Computed values

* Ca2Te2O7 [Cm]: r2SCAN meta-GGA upper bound on the polarization switching barrier 171 meV per atom, upper bound on the polar well depth 138 meV per atom, energy difference ΔE (non-polar reference minus polar structure) 138 meV per atom